Calculated properties

r²SCAN predicts that NaLi2Np3Se6 (C2/m, monoclinic) has a net magnetic moment μ of 0.33 μB per atom.
r²SCAN predicts that LiRhP (P4/nmm, tetragonal) has an interband imaginary permittivity ε″ at 3 eV of 9.9 and an interband imaginary permittivity ε″ at 5 eV of 6.8.
r2SCAN+rVV10 predicts that Tl2SbI5 (C2/m) has a formation enthalpy of -0.47 eV atom⁻¹.
r²SCAN predicts that Sc5TiRh6 (Cmmm, orthorhombic) has a C11 of 226 GPa, a C12 of 109 GPa, a C13 of 131 GPa, a C22 of 224 GPa, a C23 of 132 GPa and a C33 of 211 GPa.
r2SCAN+U+rVV10 predicts that Mn(CO3)2 (R-3, rhombohedral) has an average spin moment per Mn atom including induced moments of 3 μ_B.
r²SCAN gives Sc4MnGa3 (R-3m, rhombohedral) a computed bandgap of 0.00 eV.
r2SCAN+rVV10 gives PtInTe4 (C2/m) a CIE L* of 81, a CIE 1976 a* coordinate of -1, a b* value of 3 and a CIE 1976 a,b chroma of 3.
r²SCAN gives TlPaOS2 (P4/mmm, tetragonal) an electron density-of-states effective mass of 3.1 m_0, a conduction band effective density of states N_c at 300 K of 1.4e+20 cm⁻³, a splitting between the lowest and second-lowest conduction bands of 0.00 eV, a hole effective mass of 0.68 m_0, a DOS effective mass m*_DOS (holes) of 2.2 m_0 and an effective valence band density of states (300 K) of 8.2e+19 cm⁻³.
r²SCAN predicts that SrBiO2(NO3) (Cm, monoclinic) has a C44 of 19.7 GPa, a C55 of 17.1 GPa, a C66 of 19.6 GPa, a C15 of 3.5 GPa, a C25 of 0.0 GPa and a C35 of -1.6 GPa.
HSE06 predicts that HgMo(SO4)2 (R-3, rhombohedral) has a max abs(m) in Mo atomic spheres of 1.79 μ_B and a max abs(m) in Hg atomic spheres of 0.44 μ_B.
r2SCAN+rVV10 gives RbBeCl3 (C2/m, monoclinic) a hole effective mass at 17 degrees from the crystallographic c direction of 3.8 m_0, a hole effective mass along [010] of 4.7 m_0 and a m_h* (17° from a*) of 10 m_0.
r²SCAN gives CsRb(N3)2 (I422, tetragonal) an energy above the hull (EAH) of 7 meV atom⁻¹, an energy of cohesion of 3.95 eV atom⁻¹ and a density ρ of 3.08 g/cm^3.
r²SCAN gives Mg6ZnSb (Amm2) a (ρλ)_max (worst transport axis) of 25.4 ×10⁻¹⁶ Ω m².
r2SCAN+U predicts that Ba2CeUO6 (I4/m, tetragonal) has a volume of 17.4 Å³ per atom.
r²SCAN predicts that Ta4NbRh5 (P4/mmm, tetragonal) has a volume of 15.6 Å³ per atom.
r²SCAN predicts that ScNiRhIr (Pmmm, orthorhombic) has a (ρλ)_max (worst transport axis) of 8.52 ×10⁻¹⁶ Ω m².
r²SCAN predicts that Li2Cd2O3 (C2/m, monoclinic) has a formation enthalpy of -1.51 eV atom⁻¹.
r2SCAN+U+rVV10 gives FeSeBr7 (Pc, monoclinic) an energy above the hull (EAH) of 18 meV atom⁻¹ and a density ρ of 3.82 g/cm^3.
r2SCAN+rVV10 predicts that C8H12Cl3N5Os (C2/c, monoclinic) has a volume of 11.0 Å³ per atom.
r²SCAN gives BaPt2S4 (P21/m, monoclinic) a number of electrons in occupied 5p states per Ba atom of 6.0, an occupied Ba 5p band centre relative to the VBM of -12.77 eV, a number of electrons in occupied 5d states per Pt atom of 8.7, an occupied Pt 5d band centre relative to the VBM of -2.69 eV, a number of electrons in occupied 3p states per S atom of 4.6 and an occupied S 3p band centre relative to the VBM of -3.53 eV.
r²SCAN predicts that ZnH2P2O7 (C2/c) has a formation enthalpy of -1.95 eV atom⁻¹.
r2SCAN+SOC predicts that RbK3Zn2Sn2 (Pm, monoclinic) has a spin splitting ΔE_VB of 0.00 meV and a magnitude of the conduction-band spin splitting of 4 meV.
r²SCAN predicts that Ca4ZnIn (C2/c, monoclinic) has a density of states at the Fermi level of 0.53 per eV per atom.
r2SCAN+rVV10 predicts that CsLuS2 (R-3m, rhombohedral) has a shear elastic modulus of 31.4 GPa, a modulus of elasticity of 78.0 GPa, a Poisson ratio of 0.24, a density ρ of 5.66 g/cm^3, an incompressibility K of 49.9 GPa and a universal anisotropy of 0.61.